Simulation summary

Q: What does B3LYP give for 4H-SiC (space group #186) (relaxed from P63mc polymorph 2) (remark: doubtful: it includes the strain energy of another functional's geometry)?
A: The energy relative to the R3m phase is 0.27 meV atom⁻¹.

Q: What does SG4 give for rhombohedral SrBi2S4 (space group #166) (remark: doubtful: it includes the strain energy of another functional's geometry)?
A: The energy relative to the R3m phase is -176.3 meV atom⁻¹.

Task: estimate the rev-vdW-DF2 result for GaSCl (space group P3m1).
Answer: energy relative to the R3m phase 1.36 meV atom⁻¹

Task: estimate the RPA@r2SCAN result for 1T-NbS2.
Answer: energy relative to the R3m phase 24.92 meV atom⁻¹

Q: What does MACE-MPA-0 (machine-learned potential) give for rutile-type WO2 (remark: doubtful: it includes the strain energy of another functional's geometry)?
A: The energy relative to the R3m phase is -555.3 meV atom⁻¹.

Q: What does SevenNet-l3i5 (machine-learned potential) give for rhombohedral GeSc2Te4 (space group #166) (remark: doubtful: it includes the strain energy of another functional's geometry)?
A: The energy relative to the R3m phase is 542.5 meV atom⁻¹.

Task: estimate the PET-MAD-S 1.6 (machine-learned potential) result for hexagonal GeC (space group #187).
Answer: energy relative to the R3m phase 1310 meV atom⁻¹

Task: estimate the RPA@r2SCAN result for cubic BSe (space group #225).
Answer: energy relative to the R3m phase 1173 meV atom⁻¹

Q: What does r2SCAN give for orthorhombic CaInI3 (space group #63) (remark: doubtful: it includes the strain energy of another functional's geometry)?
A: The energy relative to the R3m phase is -64.75 meV atom⁻¹.

Q: What does PET-MAD-S 1.6 (machine-learned potential) give for hexagonal SnC (space group #187)?
A: The energy relative to the R3m phase is 893.1 meV atom⁻¹.

Q: What does PBEsol+D3(BJ) give for hexagonal InN (space group #194) (remark: doubtful: it includes the strain energy of another functional's geometry)?
A: The energy relative to the R3m phase is 285.3 meV atom⁻¹.

Task: estimate the SevenNet-0 (machine-learned potential) result for YPdAu4 (space group F-43m).
Answer: energy relative to the R3m phase 64.93 meV atom⁻¹

Q: What does optB88-vdW give for monoclinic HgSbAs (space group #12) (remark: doubtful: it includes the strain energy of another functional's geometry)?
A: The energy relative to the R3m phase is -15.30 meV atom⁻¹.

Task: estimate the RPA@r2SCAN result for tetragonal AgBiTe2 (space group #123) (remark: doubtful: it includes the strain energy of another functional's geometry).
Answer: energy relative to the R3m phase -68.66 meV atom⁻¹